{"compound": "O vacancy with added H and NH2 near the interface of SiO2 on Si(001) (model 2)", "system": "Si side of interface 1, d = 0.8 Å", "method": "r²SCAN", "remark": "one site in one model; shallow levels aren't counted; a lower structure may be missing", "thermodynamically stable charge state across the entire band gap of Si [e]": 0.00}
{"compound": "O vacancy near the interface of HfO2/SiO2 on Si(001) (model 2)", "system": "2.4 Å into the a-SiO2 layer from interface 3, its second interface with HfO2, bonded to 2 Si", "method": "HISS", "remark": "one site in one model; shallow levels aren't counted", "thermodynamically stable charge state across the entire band gap of Si [e]": 0.00}